Simulation summary

Crystal; Case; Functional; Outward z-displacement of SiF at time 8.97 fs [Å]; Outward z-displacement of SiF at time 18.77 fs [Å]; Outward z-displacement of SiF at time 30.52 fs [Å]; Outward z-displacement of SiF at time 45.05 fs [Å]; Outward z-displacement of SiF at time 60.59 fs [Å]; Outward z-displacement of SiF at time 80 fs [Å]
F/Si(100)-(2×1) (two F per dimer, one on each atom); recoil ejection of SiF from the surface, SiF group with 3 Si–Si bonds to the solid and its Si at 1.51 Å below the outermost atom, launched as a whole with 8.553 eV along the outward normal, 1.18 nm² surface cell, T = 0 K, single trajectory; r2SCAN molecular dynamics; 0.52; 1.03; 1.52; 2.03; 2.51; 3.05